Calculated properties

| Formula | Case | Theory | Result |
|---|---|---|---|
| water-solvated [WO(C4H4O5)(OH)2] complex | distorted octahedral, singlet, ligand bound by 1 alcohol O and 2 carboxyl O, protonated at carboxyl O; ligand, in any protonation state: L-malate | ωB97M-V/SMD//B3LYP-D4 with no outer waters | Wiberg bond order from W to the ligand's alcohol O 0.81; lowest Wiberg bond order from W to the ligand's carboxyl O 0.17; highest Wiberg bond order from W to the ligand's carboxyl O 0.50; Wiberg bond order from W to oxo 1.81; Wiberg bond order from W to hydroxide 0.91 |
| [WO2(C4H3O6)(OH)(H2O)]²⁻ in aqueous solution | distorted octahedral, singlet, ligand bound by 1 alcohol O and 1 carboxyl O, protonated at alcohol O; ligand, in any protonation state: L-tartrate | ωB97M-V/SMD//B3LYP-D4 with no outer waters | Wiberg bond order from W to the ligand's alcohol O 0.71; Wiberg bond order from W to the ligand's carboxyl O 0.34; lowest Wiberg bond order from W to oxo 1.57; highest Wiberg bond order from W to oxo 1.63; Wiberg bond order from W to hydroxide 0.76; Wiberg bond order from W to water 0.18 |